DFT results

When U2NiZnSn2 in P-6m2 (+3% biaxial strain in the (0001) plane) is calculated with GGA-PBEsol, the lattice constant a is 4.970 Å, the lattice constant c is 5.542 Å, the density is 11.73 g/cm³, the mean distance to the nearest neighbour is 2.769 Å, the shortest distance from Zn to its first shell of neighbours is 2.771 Å and the longest distance from Zn to its first shell of neighbours is 3.185 Å.
We ran HSE on Y4N2STeSe in P1 and found that its lattice constant a is 13.52 Å, its lattice constant b is 3.952 Å, its lattice constant c is 10.28 Å, its density is 4.989 g/cm³ and its mean distance to the nearest neighbour is 2.404 Å.
We ran HSE on CdZn5S6 in R3 (+3% uniaxial strain along [11-20]) and found that its lattice constant a is 6.727 Å, its lattice constant c is 18.95 Å, its density is 4.153 g/cm³, its mean distance to the nearest neighbour is 2.369 Å, its shortest distance from S to its first shell of neighbours is 2.341 Å and its longest distance from S to its first shell of neighbours is 2.532 Å.
We ran r²SCAN on In5GaAs3Sb3 in Pmm2 (+0.75% biaxial strain in the (100) plane) and found that its lattice constant a is 4.402 Å, its lattice constant b is 4.471 Å, its lattice constant c is 18.95 Å, its density is 5.495 g/cm³, its mean distance to the nearest neighbour is 2.692 Å and its shortest distance from As to its first shell of neighbours is 2.567 Å.